orthorhombic PtO₂ (space group Pnnm) (temperature: 300, grain: 20, mass of: Pt, mass: 73.0) was studied in Boltzmann equation in r2SCAN, with Pt's mass set to 73, where its coherence fraction κC/(κP + κC) at 300 K from r2SCAN BTE calculations with one element's mass modified equals 0.0 %, its relative weight of four-phonon processes in the scattering of heat-conducting phonons at 300 K after changing the mass of one atomic species (r2SCAN Boltzmann transport) equals 3 %, its mean free path above which phonons carry half of the heat at 300 K (Boltzmann transport equation, r²SCAN, altered mass for one element) equals 153.5 nm and its mean LTC at 300 K and 20 nm grain size from BTE calculations with the r2SCAN meta-GGA after changing one element's atomic mass equals 16.78 W/mK. Within r2SCAN+rVV10, half-Heusler ScPtSb is found to have a density ρ of 9.47 g/cc, an energy above the convex hull of competing phases of -250 meV/atom and an atomization energy per atom of 5.67 eV/atom. Within r2SCAN meta-GGA, hexagonal KYNi₂P₂ (space group P6₃/mmc) is found to have an atomic volume of 19 Å3/atom. hexagonal La₃AgSnS₇ (space group P6₃) was studied in HSE06 hybrid DFT, where its calculated VBM–CBM gap equals 3.0 eV. hexagonal KAlSn (space group P6̄m2) was studied in r2SCAN meta-GGA, where its density ρ equals 3.00 g/cc, its energy above the convex hull of competing phases equals 61 meV/atom and its atomization energy per atom equals 2.76 eV/atom. double perovskite Sr₂LuNbO₆ was studied in HSE06 hybrid DFT, where its calculated VBM–CBM gap equals 4.9 eV. monoclinic ZnGe₂P₂Se₂ (space group Pm) was studied in optB86b-vdW, where its enthalpy of formation equals -0.1 eV/atom. rhombohedral TiTa₂C₂ (space group R3̄m) was studied in r2SCAN meta-GGA, where its min ω_opt(Γ) equals 104 cm^-1 and its highest Γ-point phonon frequency without LO–TO splitting equals 668 cm^-1. Hf3Tc3BeGe2 (space group P-62m) was studied in DFT (PBEsol), where its magnetization M equals 0.0 μ_B/atom. monoclinic Rb₂MoSe₄ (space group P2₁/m) was studied in an optimally tuned hybrid (PBE-based, with a spin-orbit correction), where its calculated direct–fundamental bandgap difference (optimally tuned hybrid functional) equals 0.05 eV. rhombohedral BiSbTe₃ (space group R3m) was studied in r2SCAN meta-GGA, where its electronic contribution to the dielectric constant equals 29.70. triclinic VSeS₃ (space group P1̄) was studied in r2SCAN+rVV10, where its electron effective mass for density of states calculations equals 4.19 m_0, its m*e along the lightest axis equals 0.71 m_0, its largest principal value of the conduction-band effective mass tensor equals 5.14 m_0, its CB to CB+1 separation ΔE at the CBM k-point equals 0.36 eV, its density of states effective mass of holes mdh equals 4.56 m_0 and its mh* along the lightest direction equals 1.31 m_0. tetragonal NaCaBe₂As₄ (space group P4mm) was studied in r2SCAN+rVV10, where its atomic volume equals 19 Å3/atom. Within r2SCAN+rVV10, rhombohedral Ge₂SbTe₃Cl (space group R3m) is found to have an enthalpy of formation of -0.2 eV/atom. rhombohedral Li₇Mn₂O₆F₃ (space group R3̄) was studied in r2SCAN+U, where its density ρ equals 3.53 g/cc and its energy above the convex hull of competing phases equals 1 meV/atom. rhombohedral CaGaAlAs₂ (space group R3m) was studied in Slack's formula on r2SCAN+rVV10's elastic constants, where its lattice thermal conductivity at 300 K from the Slack model equals 6.8 W/mK.